DFT results

- surface reaction SiHCH2CHCH2(a) → CH2CHCH2(a) + SiH(a) on NiSi(010) terminated by both Ni and Si atoms (cell with b < a < c): r2SCAN+rVV10//rev-vdW-DF2 (remark: not checked against measurements) ΔEr (each adsorbed species calculated separately) -0.06 eV
- clean monoclinic ZrO2(001), ordered monolayer of the alcohol C4H10O (R-OH → RO* + H*, R = butyl, H* on a surface anion), 2.48 molecules per nm², 2 per cell: optB88-vdW on rev-vdW-DF2 geometries (remark: not checked against measurements; the surface may rebuild to a lower form) average reaction energy per adsorbate (uncoated surface and gas as reference, negative = favourable) -2.45 eV
- rutile TiO2 codoped with 2 Zn_Ti and 4 Ta_Ti per 12 f.u., lowest arrangement found, stress-free, space group Cmmm: HSE06 on r2SCAN+rVV10 geometries (remark: not checked against measurements) calculated band gap 3.81 eV
- amorphous In-Ga-Zn-O (In:Ga:Zn = 1:4:1), Ga atom (bonded to 4 O; 3.90 Å from the defect) at an O vacancy (charge 0; the missing O was bonded to 3 Ga; nearest metals Ga at 1.4 Å, Ga at 1.7 Å, Ga at 2.0 Å, Ga at 3.3 Å and Ga at 3.7 Å): DFT (r2SCAN) (remark: such values missed their lab check; a learned potential made the glass; includes a lasting rearrangement of the glass) ⁷¹Ga quadrupolar coupling constant C_Q -19.1 MHz, ηQ 0.64
- amorphous In-Ga-Zn-O (In:Ga:Zn = 3:1:1), O atom (bonded to 3 In and 1 Ga at 2.05 to 2.28 Å), defect-free, quenched sample 7: LAK on r2SCAN geometries (remark: such values missed their lab check; a learned potential made the glass) ¹⁷O QCC (C_Q) -1.89 MHz
- hafnon (hafnium(IV) silicate), complex formed by titanium incorporated on the hafnium sublattice and a silicon-on-hafnium antisite defect (Ti_Hf–Si_Hf), charge 0: DFT (r2SCAN) (remark: such values missed their lab check) initial-state ΔBE(O 1s) vs. defect-free crystal (single atom at r = 3.9 Å from defect center) 0.08 eV
- α-cristobalite SiO2(101) with a single-silanol density of 4.9 nm⁻², band of the Si-O stretch of O bonded to Hf and Si (mixed with the Hf-O stretch of O bonded to Hf and Si; one mode per cell) at the reacting site before the step O-HfCl3* + iPrOH → O-HfCl2(OiPr)* + HCl (earlier: HfCl4 binds at O-H and loses Cl as HCl), 1.6 nm² cell: r2SCAN+rVV10 average length of the bonds undergoing the stretching vibration 1.620 Å, longitudinal Cartesian force constant between the bonded atoms 23.5 eV/Å², relative contribution of the named vibration to the band 53 %
- Pca2₁ HfO2 with 6.25% La on cation sites, compensated by vacancies on 1.56% of O sites, (111) film at +2% biaxial strain, one quasi-random Hf30La2O63 cell, uniform polarization reversal with oxygen crossing the cation planes, through Pbcm: DFT (LDA) (remark: the same calculation in r2SCAN+rVV10 missed its lab check; real films switch at far lower fields) intrinsic coercive field for forward switching, from the steepest slope of the energy path 20.4 MV/cm, Ec (intrinsic, max. path slope, backward) 18.8 MV/cm
- TaI5 adsorbed on Si-terminated TaSi2(10-12) precovered with 6.5 CH3 per nm², 1.53 nm² cell: optB88-vdW//rev-vdW-DF2 (remark: the same calculation in rev-vdW-DF2 missed its lab check on clean surfaces; the surface itself rearranges; an adsorbed state may be short-lived; the clean surface was searched harder than the layer; it binds differently on the clean surface) weakening of adsorption relative to the clean surface (positive if weaker) 1.43 eV
- Bi interstitial in a-Ir45Ta55, relaxed from the largest voids, mean over sites: DFT (r2SCAN) (remark: a learned potential made the glass) QB(Bi) at the TS of the lowest-Ea hop -0.16 e, V_Bader(Bi) at the lowest-barrier saddle point 21.1 Å^3, μ(Bi) at the saddle point, lowest-barrier hop 0 Bohr magnetons, minimum Bi–neighbour separation at the saddle point of the most facile hop 2.60 Å
- amorphous Si2N2O surface with 1.7 NH2/nm², 3.4 OH/nm² and 3.4 NH/nm², etch step (*N)(*O)2SiF + HF(g) → (*O)2SiF2 + *NH (HF breaking the Si-N back bond), at the Si that starts bonded to F at 1.59, O at 1.62, O at 1.62 and N at 1.70 Å, whose 1.70 Å bond breaks, 1.18 nm² cell: r2SCAN+rVV10 (remark: its edge-sharing tetrahedra may be unusually reactive; one patch of a glass that a learned potential made; one site of one small amorphous model; the surface is metastable, as it has a lower form) length of the newly formed Si–F bond in the product 1.58 Å, length of the newly formed N–H bond in the product 1.00 Å
- bare Pt(111), Br atom (bonded to 3 Pt of the surface) of reacted HBr (split into Br (on Pt) and H (on Pt)), coverage 0.94 per nm²: RPBE ΔSCF on r2SCAN+rVV10 geometries (remark: other products may be lower) binding energy of the Br 3d5/2 photoemission line (zero at the Fermi level, calibrated using one measured line) 69.07 eV
- C replacing Si at the CoSi2(111)/graphene-bilayer coincidence interface (Si-terminated CoSi2), one solute atom per 1.10 nm², matched at 3:7 surface cells, rotated by 10.9°, graphene strained by 0.1% and 0.1%: RPBE+D4 (remark: not checked against measurements; an idealized interface, with no sites tried inside the graphene) segregation energy at the most stable site, relative to a substitutional site in bulk CoSi2 (negative = favorable segregation) -0.91 eV
- amorphous In-Zn mixed oxide with a molar In-to-Zn ratio of 1:5, O atom (bonded to 1 In and 3 Zn; 3.78 Å from the defect) at interstitial H (charge +1; as a hydroxyl; nearest metals Zn at 2.3 Å, Zn at 2.4 Å, Zn at 2.5 Å, Zn at 2.6 Å and Zn at 3.1 Å): HSE06 on r2SCAN geometries (remark: such values missed their lab check; a learned potential made the glass) ¹⁷O QCC (C_Q) 1.65 MHz
- interstitial F at the Σ5 (310)[001] symmetric tilt grain boundary in θ-CuAl2, 1.1 solute atoms per nm²: LAK + Landauer transport (remark: the same calculation in r2SCAN missed its lab check on pure metals' clean boundaries; may include another fault beside the boundary; may not be converged) solute-induced increase in specific grain boundary resistance 0.125 fΩ m², resistance–area product (RA) 0.649 fΩ m², ⟨R⟩, average electron reflection probability 37.1 %, specific Landauer conductance (per unit area) 0.5720 ×10¹⁵ S/m²
- BiSbTe3 in P2/m, vanadium incorporated on the bismuth sublattice, an ordered alloy, in the growth that favours it most, with chemical potentials relative to the elements of -1.22 eV for V and -0.34 eV for Bi: r2SCAN+rVV10 with HSE06 band edges (remark: an unsure finite-size correction; not checked against measurements) defect formation energy of the +2 charge state for EF at the valence band edge 1.15 eV, defect formation energy of the 0 charge state for EF at the valence band edge 0.57 eV, defect formation energy of the -1 charge state for EF at the valence band edge 0.67 eV, defect formation energy at mid-gap 0.37 eV